{"formula": "Li₂BiSbSe₄", "sg": "No. 10", "xc": "r2SCAN+rVV10", "ΔE_f [eV atom⁻¹]": -0.8}
{"formula": "MgS₂", "sg": "No. 58", "xc": "r²SCAN", "ΔE_f [eV atom⁻¹]": -1.1}
{"formula": "Rb4Hg3Zn3Ge2Se12", "sg": "C2/c", "xc": "r²SCAN", "ΔE_f [eV atom⁻¹]": -0.8}
{"formula": "Zn₃Al", "sg": "No. 221", "xc": "r²SCAN", "ΔE_f [eV atom⁻¹]": 0.0}
{"formula": "Pb₂FeOsO₆", "sg": "No. 74", "xc": "HSE06", "ΔE_f [eV atom⁻¹]": -1.1}
{"formula": "BaPbSi₂O₆", "sg": "No. 63", "xc": "r²SCAN", "ΔE_f [eV atom⁻¹]": -2.8}
{"formula": "Rb2MgBr4", "sg": "I4/mmm", "xc": "r2SCAN+rVV10", "ΔE_f [eV atom⁻¹]": -1.9}
{"formula": "Y₂TiN₃", "sg": "No. 194", "xc": "r²SCAN", "ΔE_f [eV atom⁻¹]": -1.7}
{"formula": "ReGaSi", "sg": "No. 107", "xc": "r²SCAN", "ΔE_f [eV atom⁻¹]": -0.3}
{"formula": "Ga₄Sb₃P", "sg": "No. 121", "xc": "r²SCAN", "ΔE_f [eV atom⁻¹]": -0.3}
{"formula": "TlPbCuSiO₄", "sg": "No. 4", "xc": "r2SCAN+U", "ΔE_f [eV atom⁻¹]": -1.8}
{"formula": "BaCaMgWN₄", "sg": "No. 29", "xc": "r²SCAN", "ΔE_f [eV atom⁻¹]": -1.1}
{"formula": "Zn₂SiAs₅", "sg": "No. 121", "xc": "r²SCAN", "ΔE_f [eV atom⁻¹]": -0.1}
{"formula": "NaMo₃Tc₃Te₃Se₅", "sg": "No. 146", "xc": "r2SCAN+rVV10", "ΔE_f [eV atom⁻¹]": -0.6}
{"formula": "ZnGaSbTe", "sg": "R3m", "xc": "HSE06", "ΔE_f [eV atom⁻¹]": -0.4}
{"formula": "Zr₂MoN₂", "sg": "No. 129", "xc": "r²SCAN", "ΔE_f [eV atom⁻¹]": -1.6}
{"formula": "Pt₇AsS₁₃", "sg": "No. 10", "xc": "r²SCAN", "ΔE_f [eV atom⁻¹]": -0.4}
{"formula": "Be₂TeSe", "sg": "No. 33", "xc": "HSE06", "ΔE_f [eV atom⁻¹]": -0.7}
{"formula": "tungsten monoboride", "sg": "No. 62", "xc": "r²SCAN", "ΔE_f [eV atom⁻¹]": -0.3, "measured": "WB (tetragonal, I41/amd): formation enthalpy -71.1 kJ/mol (298 K)"}
{"formula": "SrAcGaTiO₆", "sg": "No. 11", "xc": "PBE0", "ΔE_f [eV atom⁻¹]": -3.1}
{"formula": "HfTiN₂", "sg": "No. 194", "xc": "r²SCAN", "ΔE_f [eV atom⁻¹]": -1.9}
{"formula": "LiCaBr₃Cl₂", "sg": "No. 62", "xc": "r²SCAN", "ΔE_f [eV atom⁻¹]": -1.6}
{"formula": "BaLaScZrO₆", "sg": "No. 7", "xc": "r²SCAN", "ΔE_f [eV atom⁻¹]": -3.7}
{"formula": "Li₆RhH₈", "sg": "No. 225", "xc": "r²SCAN", "ΔE_f [eV atom⁻¹]": -0.5}
{"formula": "CsHgZnF₆", "sg": "No. 131", "xc": "r²SCAN", "ΔE_f [eV atom⁻¹]": -2.1}
{"formula": "NaBiTeSe", "sg": "R3m", "xc": "HSE06+D3", "ΔE_f [eV atom⁻¹]": -0.7}
{"formula": "aluminum monosulfide", "sg": "No. 164", "xc": "r²SCAN", "ΔE_f [eV atom⁻¹]": -1.0}
{"formula": "TaWC₂", "sg": "No. 123", "xc": "r²SCAN", "ΔE_f [eV atom⁻¹]": -0.2}
{"formula": "CoBe8Ga", "sg": "R-3m", "xc": "r²SCAN", "ΔE_f [eV atom⁻¹]": 0.0}
{"formula": "CuAg2Ge2Si3P6", "sg": "I-42m", "xc": "r²SCAN", "ΔE_f [eV atom⁻¹]": -0.1}
{"formula": "TiSnSi2Se6", "sg": "R3", "xc": "r2SCAN+rVV10", "ΔE_f [eV atom⁻¹]": -0.7}
{"formula": "ZrTi3O8", "sg": "P2/c", "xc": "HSE06", "ΔE_f [eV atom⁻¹]": -3.3}